r²SCAN predicts that CoNdAsH in P4/nmm (remark: 4f moments left out; the magnetic order is undecided) has a net magnetization of 0.22 Bohr magnetons per atom. r²SCAN gives a (112̄3) slab of MgBaO₂ in R3̄m an E_surf of 0.04 J/m2.